First-principles data

With LDA, we obtain for BaSrSnTiO6 in Pmmm (remark: doubtful: it includes the strain energy of another functional's geometry) a Ba2SnTiO6–Sr2SnTiO6 mixing energy (P4/mmm endmembers as reference) of 2.224 meV atom⁻¹.